Computed values

formula  space group  system  theory  remark  result
Zn3Sb4O6F6  No. 217  (110) facet, Sb termination above O2F (out of O2F2) and ZnSb2O2, from the bulk band edges  DFT-r2SCAN  -  ionization energy 6.38 eV
In7GeIrO8  No. 216  hydrogen at an interstitial site (H(i))  DFT-HSE06  -  E(+/0) - E_VBM 1.38 eV; donor ionization energy (+/0) 0.00 eV
TiSnO4  No. 8  antimony dopant on a tin site (SbSn), Wyckoff site 2a, x = 0.68, y = 0, z = 0.65  r2SCAN with HSE06 band edges  -  no-phonon line energy for hole trapping by the defect in charge state 0 3.17 eV; lattice relaxation energy for hole capture by the 0 charge state 0.64 eV; mean energy of the phonons coupled to hole capture by a centre of charge 0 80 meV; lower-bound estimate of the Huang–Rhys parameter S for hole trapping in charge state 0 8.0; classical activation energy for non-radiative capture of a hole by the defect with charge 0 2.48 eV; peak emission energy E_em for hole capture at charge 0 (if radiative) 2.53 eV
Mn3Sn2Ge  No. 191  (10-10) facet, a half-occupied layer of MnGe termination above Sn  DFT-r2SCAN  -  work function φ 4.44 eV
C18H12Lu2O14  No. 2  nitrogen dopant on an oxygen site (NO), lattice site 2i, frac. coords [0.03, 0.54, 0.62]  DFT-HSE06  -  acceptor ionization energy (0/-) 2.74 eV; E_CBM - E(0/-) 1.59 eV
SrCu2O3  No. 65  strontium vacancy diffusion, ion charge: 2, path: the easiest that leads in all three directions  r2SCAN on a learned potential's paths  -  E_m (3D) 3.75 eV
K2Na4Be2O5  No. 136  lithium dopant on a beryllium site (LiBe)  r2SCAN with HSE06 band edges  further charges may be stable  acceptor ionization energy (0/-) 1.83 eV; E_CBM - E(0/-) 2.31 eV
Heusler Co2MnSi  -  (111) facet, Co termination above Si  DFT-r2SCAN  -  work function φ 3.77 eV